We ran DFT-LDA on AlBN2 (space group Cm) and found that its ΔH_f is -1.29 eV per atom.
When ordered W0.5Mo0.5O3 (space group Amm2) is calculated with rev-vdW-DF2, the ΔH_f is -2.14 eV per atom.
We ran GGA-PBEsol on HfZr2SnO8 (space group Amm2) and found that its ΔH_f is -3.08 eV per atom.
When LaMoP3 (space group Ama2) is calculated with GGA-PBEsol, the ΔH_f is -0.41 eV per atom.
We ran GGA-PBE on K2ReCl3Br3 (space group R3m) and found that its ΔH_f is -1.18 eV per atom.
We ran DFT-LDA on CuGeAl2S5 (space group P3m1) and found that its ΔH_f is -0.90 eV per atom.
When wurtzite GeC (space group P63mc) is calculated with GGA-PBE, the ΔH_f is 0.38 eV per atom.
We ran GGA-PBE on ordered CdS0.25Se0.25Te0.5 (space group P3m1) (P3m1 atomic arrangement with 30% mixed pairs) and found that its ΔH_f is -0.51 eV per atom.